Crystal & Space group & Functional & Result \\
\hline
C₁₄H₁₀N₄ & No. 14 & r2SCAN+rVV10 shifted to the HSE06 gap & refractive index n along [010] at λ = 589 nm 1.71; n (λ = 589 nm, E at 15° to a) 1.79; principal index of refraction at λ = 589 nm with vibration direction 32° from c 1.86 \\
BaLa₂IrO₈ & No. 10 & r2SCAN shifted to the HSE06 gap & index of refraction at 589 nm almost perpendicular to the ab-plane 2.96; refractive index n along [010] at λ = 589 nm 3.54; n (λ = 589 nm, E at 6° to a) 3.69 \\
WCaSr₂O₆ & No. 12 & r2SCAN shifted to the HSE06 gap & refractive index n along [010] at λ = 589 nm 2.05; n (λ = 589 nm, E at 13° to a) 2.06; principal index of refraction at λ = 589 nm with vibration direction 48° from c 2.07 \\
Na₄O₂F₅ & No. 12 & r2SCAN shifted to the HSE06 gap & refractive index n along [010] at λ = 589 nm 1.74; n (λ = 589 nm, E at 19° to a) 1.88; principal index of refraction at λ = 589 nm with vibration direction 49° from c 2.14 \\
InPTe₄ & No. 112 & r2SCAN+rVV10 shifted to the HSE06 gap & no(589 nm) 3.90; refractive index for 589 nm light polarised parallel to the c-axis 3.98 \\
C₈H₁₀Br₂N₆Zn & No. 2 & r2SCAN+rVV10 shifted to the HSE06 gap & refractive index at 589 nm in a direction 28° from the b axis 1.74; principal index of refraction at λ = 589 nm with vibration direction 27° from c 1.78; n (λ = 589 nm, E at 61° to a) 1.93 \\
Li3Sc2PuS6 & C2/m & r2SCAN shifted to the HSE06 gap & index of refraction at 589 nm almost perpendicular to the ab-plane 2.38; n (λ = 589 nm, E at 5° to a) 2.69; refractive index n along [010] at λ = 589 nm 2.69 \\
PbCs₄O₄ & No. 14 & r2SCAN+rVV10 shifted to the HSE06 gap & refractive index n along [010] at λ = 589 nm 1.91; n (λ = 589 nm, E at 22° to a) 1.92; principal index of refraction at λ = 589 nm with vibration direction 44° from c 1.93 \\
C₁₆H₁₃ClN₂S & No. 2 & r2SCAN+rVV10 shifted to the HSE06 gap & n (λ = 589 nm, E at 37° to a) 1.62; refractive index at 589 nm in a direction 26° from the b axis 2.13; principal index of refraction at λ = 589 nm with vibration direction 51° from c 2.95 \\
CuAsOSe & No. 4 & r2SCAN shifted to the HSE06 gap & principal index of refraction at λ = 589 nm with vibration direction 14° from c 3.08; refractive index n along [010] at λ = 589 nm 3.17; n (λ = 589 nm, E at 15° to a) 3.39 \\
DyGaO₃ (dysprosium orthogallate) & No. 62 & r2SCAN shifted to the HSE06 gap & refractive index for 589 nm light polarised parallel to the a-axis 2.01; refractive index n along [010] at λ = 589 nm 1.98; refractive index for 589 nm light polarised parallel to the c-axis 2.02 \\
Cs2CeCu3F12 & R-3m & r2SCAN shifted to the HSE06 gap & no(589 nm) 1.61; refractive index for 589 nm light polarised parallel to the c-axis 1.59 \\
AlTlLi₂Se₄ & No. 82 & r2SCAN+rVV10 shifted to the HSE06 gap & no(589 nm) 2.74; refractive index for 589 nm light polarised parallel to the c-axis 2.76 \\
YLa₃Se₆ & No. 58 & r2SCAN+rVV10 shifted to the HSE06 gap & refractive index for 589 nm light polarised parallel to the a-axis 3.02; refractive index n along [010] at λ = 589 nm 3.09; refractive index for 589 nm light polarised parallel to the c-axis 3.04 \\
LiNa₂BN₂ & No. 12 & r2SCAN shifted to the HSE06 gap & refractive index n along [010] at λ = 589 nm 1.74; index of refraction at 589 nm almost perpendicular to the ab-plane 1.81; n (λ = 589 nm, E at 8° to a) 1.97 \\
NaHgRhF6 & P-31c & r2SCAN shifted to the HSE06 gap & no(589 nm) 1.75; refractive index for 589 nm light polarised parallel to the c-axis 1.74 \\
Fr2PtPo2 & Immm & r2SCAN+rVV10 shifted to the HSE06 gap & refractive index for 589 nm light polarised parallel to the a-axis 4.54; refractive index n along [010] at λ = 589 nm 3.59; refractive index for 589 nm light polarised parallel to the c-axis 2.56 \\
Ag3Bi7S12 & C2/m & r2SCAN shifted to the HSE06 gap with spin–orbit coupling & principal index of refraction at λ = 589 nm with vibration direction 6° from c 3.98; refractive index at 589 nm for light polarized almost perpendicular to the bc plane 4.46; refractive index n along [010] at λ = 589 nm 4.94 \\
C7H5FO2 & P21/c & r2SCAN+rVV10 shifted to the HSE06 gap & refractive index for 589 nm light polarised parallel to the a-axis 1.57; refractive index n along [010] at λ = 589 nm 1.86; refractive index for 589 nm light polarised parallel to the c-axis 1.92 \\
RbCsSiOSeS & No. 12 & r2SCAN+rVV10 shifted to the HSE06 gap & refractive index n along [010] at λ = 589 nm 1.78; principal index of refraction at λ = 589 nm with vibration direction 53° from c 1.84; n (λ = 589 nm, E at 14° to a) 1.98 \\
USrRb₂Te₄ & No. 10 & r2SCAN+rVV10 shifted to the HSE06 gap & principal index of refraction at λ = 589 nm with vibration direction 37° from c 2.37; n (λ = 589 nm, E at 19° to a) 2.61; refractive index n along [010] at λ = 589 nm 2.63 \\
Pd₃NiRb₂F₁₂ & No. 5 & r2SCAN+U shifted to the HSE06 gap & index of refraction at 589 nm for light polarized perpendicular to the ab-plane 1.78; refractive index for 589 nm light polarised parallel to the a-axis 1.85; refractive index n along [010] at λ = 589 nm 2.09 \\
KF₆H & No. 12 & r2SCAN shifted to the HSE06 gap & refractive index n along [010] at λ = 589 nm 1.28; index of refraction at 589 nm for light polarized perpendicular to the ab-plane 1.29; refractive index for 589 nm light polarised parallel to the a-axis 1.77 \\
CeVI6 & P-31m & r2SCAN+U+rVV10 shifted to the HSE06 gap & no(589 nm) 2.19; refractive index for 589 nm light polarised parallel to the c-axis 2.38 \\